- platinum monogermanide (001)/bismuth oxyfluoride (001): r2SCAN+rVV10 minimum distance across the interface d_min 2.01 angstrom, interface dipole 1.16 eV
- iron trigallide (101)/titanium dioxide (100) (P4_2/mnm): r2SCAN+rVV10 work of separation (WoS) 1.08 J m⁻², minimum distance across the interface d_min 1.91 angstrom, interface dipole -1.14 eV